Computed values

1. RuCoNi2 (space group #166), (11-20) face, 7.6 Å thick film: DFT (r2SCAN) (remark: doubtful) work function 4.29 eV
2. ceria (CeO2) (space group #225), (111) face, 9.3 Å thick film: mTASK calculated band gap 2.54 eV; vs experiment: bulk CeO2 (Fm-3m): band gap = 3.2 eV (bulk)